Calculated properties

PBE predicts that orthorhombic ZnGeN2 [Pna21] has a formation energy per atom of -0.16 eV/atom.
LAK predicts that Cs2Ag2TiS4 [P42/mcm] has a formation energy per atom of -1.23 eV/atom.
optB88-vdW predicts that Fe2MnGa [Fm-3m] has a formation energy per atom of -0.07 eV/atom.
r2SCAN predicts that LaNi [Cmcm] has a formation energy per atom of -0.26 eV/atom. Experimentally, LaNi (Cmcm) has a formation enthalpy of -49.6 kJ/mol (CrB type).
vdW-DF2 predicts that anatase TiO$_{2}$ has a formation energy per atom of -3.37 eV/atom. Experimentally, it has a formation enthalpy of -939.7 kJ/mol (anatase, 298 K).
optB86b-vdW gives TmAu$_{2}$ [I4/mmm] a formation energy per atom of -0.93 eV/atom.
vdW-DF-cx predicts that EuF$_{3}$ [Pnma] has a formation energy per atom of -3.73 eV/atom. In the lab, it shows a formation enthalpy of -1584.1 kJ/mol (orthorhombic, 298.15 K).
HSE06+D3 gives half-Heusler LuPtBi [F-43m] a formation energy per atom of -1.19 eV/atom.
B3LYP predicts that CaZn$_{2}$ [Imma] has a formation energy per atom of -0.37 eV/atom. When it is measured, the formation enthalpy is -0.325 eV/atom (298 K).
HSE06 gives alpha-TeO$_{2}$ [P4$_{1}$2$_{1}$2] a formation energy per atom of -0.97 eV/atom. Experimentally, it has a formation enthalpy of -77.58 kcal/mol (291 K).
AM05 gives MnP-type CrAs a formation energy per atom of -0.21 eV/atom.
BEEF-vdW gives CsDyZnTe$_{3}$ [Cmcm] a formation energy per atom of -1.12 eV/atom.